[r2SCAN] BiC₂InY₄ [No. 187]: V/N = 22.9 A^3/atom
[r2SCAN] H₈O₈PtSr₂ [No. 14]: V/N = 9.5 A^3/atom
[r2SCAN] strontium actinium rhenium oxide Sr₂AcReO₆ [No. 2]: V/N = 15.5 A^3/atom
[r2SCAN] HfZrPd₂ intermetallic [No. 26]: V/N = 18.8 A^3/atom